Calculated properties

Formula  Symmetry  Method  Remark  Result
K5Ni2F11  P4mm  r2SCAN+U  -  largest atom-resolved magnetic moment 0.94 μB; saturation magnetization 0.00 T; FM stabilisation energy against the most favourable competing order -75 meV per magnetic atom
LaVS3  Pnma, orthorhombic  r2SCAN+rVV10  the magnetic order is undecided  largest atom-resolved magnetic moment 1.67 μB; saturation magnetization 0.24 T; FM stabilisation energy against the most favourable competing order 0.0 meV per magnetic atom
CsNbF3  Pm-3m, cubic  r²SCAN  -  largest atom-resolved magnetic moment 1.56 μB; saturation magnetization 0.00 T; FM stabilisation energy against the most favourable competing order -99 meV per magnetic atom
Ni7O8  P-3m1, trigonal  r2SCAN+U  the magnetic order is undecided  largest atom-resolved magnetic moment 1.87 μB; saturation magnetization 0.22 T; spin polarization ratio at the Fermi energy (absolute value) 100 %; FM stabilisation energy against the most favourable competing order -60 meV per magnetic atom
MnCrF5  C2/c, monoclinic  r2SCAN+U  the magnetic order is undecided  largest atom-resolved magnetic moment 4.17 μB; saturation magnetization 1.03 T; FM stabilisation energy against the most favourable competing order 0.0 meV per magnetic atom
NiScO3  R3  r2SCAN+U  -  largest atom-resolved magnetic moment 1.57 μB; saturation magnetization 0.23 T; FM stabilisation energy against the most favourable competing order 24 meV per magnetic atom
EuNbO4  I41/amd  r²SCAN  the magnetic order is undecided  largest atom-resolved magnetic moment 5.92 μB; saturation magnetization 0.00 T; FM stabilisation energy against the most favourable competing order 0.0 meV per magnetic atom
RbTi2F7  P4/mmm, tetragonal  r2SCAN+U  -  largest atom-resolved magnetic moment 0.69 μB; saturation magnetization 0.00 T; FM stabilisation energy against the most favourable competing order -24 meV per magnetic atom
K2RhTe2  Immm, orthorhombic  r2SCAN+rVV10  the magnetic order is undecided  largest atom-resolved magnetic moment 0.65 μB; saturation magnetization 0.07 T; spin polarization ratio at the Fermi energy (absolute value) 83 %; FM stabilisation energy against the most favourable competing order 1 meV per magnetic atom
K3CoO4  I-42m, tetragonal  r²SCAN  -  largest atom-resolved magnetic moment 2.26 μB; saturation magnetization 0.00 T; FM stabilisation energy against the most favourable competing order -2 meV per magnetic atom
Li3MnCr2O6  P-1, triclinic  r2SCAN+U  -  largest atom-resolved magnetic moment 3.32 μB; saturation magnetization 0.00 T; FM stabilisation energy against the most favourable competing order -45 meV per magnetic atom
GaOsO4  P-421m, tetragonal  r²SCAN  -  largest atom-resolved magnetic moment 1.18 μB; saturation magnetization 0.00 T; FM stabilisation energy against the most favourable competing order -159.4 meV per magnetic atom